HISS run on KCdSbBrCl5 in #1 finished: calculated lowest direct band-gap energy E_dir = 4.559 eV
DFT (PBEsol) run on lead metatantalate (PbTa2O6) in #123, +0.75% uniaxial strain along [001] finished: calculated lowest direct band-gap energy E_dir = 2.668 eV
hybrid DFT (HSE06) run on RbAu3S2 in #164, on the lattice of CsAu3S2 finished: calculated lowest direct band-gap energy E_dir = 3.416 eV
mTASK run on ordered GaP0.25As0.25Sb0.5 in #25 finished: calculated lowest direct band-gap energy E_dir = 1.026 eV
DD-r2SCANH run on RbRhSe2 in #166 finished: calculated lowest direct band-gap energy E_dir = 1.734 eV
MS1 run on Ba2SrTl2AsP3 in #8 (remark: doubtful: the gap is so narrow that the bands may be crossed or inverted) finished: calculated lowest direct band-gap energy E_dir = 0.260 eV
r2SCAN0+SOC run on Ba2TlVO6 in #87 (remark: doubtful) finished: calculated lowest direct band-gap energy E_dir = 3.919 eV
WC run on Cs2AgBiCl6 double perovskite in Fm-3m finished: calculated lowest direct band-gap energy E_dir = 2.645 eV